DFT results

RbNa2MnO4 (I-4, tetragonal) by rMS-RPBEl => maximum atom-resolved spin moment 1.594 Bohr magnetons
MnTiCl6 (R-3, rhombohedral) by PBEsol => maximum atom-resolved spin moment 4.158 Bohr magnetons
PrAlH6 (R-3m) by sX-LDA => maximum atom-resolved spin moment 1.909 Bohr magnetons
InMgTiCl6 (P312, trigonal) by optB86b-vdW => maximum atom-resolved spin moment 0.867 Bohr magnetons